| formula | space group | case | method | result |
|---|---|---|---|---|
| CsRbH2Cl4 | I422 | (100) surface, 7.2 Å film | HSE06 | calculated minimum direct band gap 6.458 eV |
| YLa4Ca (110) | P4/mmm, #123 | 10.4 Å thick | r2SCAN+SOC | density of states within about 0.2 eV of the Fermi energy 1.569 states/eV per atom |
| MgH2OCl2 | Pnma | (100) surface, 13.2 Å film | GGA-PBEsol | surface energy γ 0.25 J/m² |
| Ga3Zn6Au3Sr2Ba | Fmm2, #42 | - | GGA-PBEsol | heat of formation -0.43 eV atom⁻¹ |